| Formula | System | Functional | Remark | Solute binding energy relative to an interstitial site in bulk Ru, negative if bound [eV] |
|---|---|---|---|---|
| C at the (101̄1)[12̄10] symmetric tilt grain boundary of hcp Ru | replacing ruthenium 2.9 Å from the grain-boundary plane, one solute atom for every 0.66 nm² | r2SCAN | this method missed its lab check; the solute relaxes over 1 Å off that site | 1.37 |